DFT results

[DFT (r2SCAN)] monoclinic GaAl₇N₈ (Cm), manganese substitutional on gallium, ordered phase of the alloy: distance from the Mn atom to its nearest neighbour, N (charge -1) = 2.06 Å, displacement of the Mn atom from the lattice site (charge -1) = 0.02 Å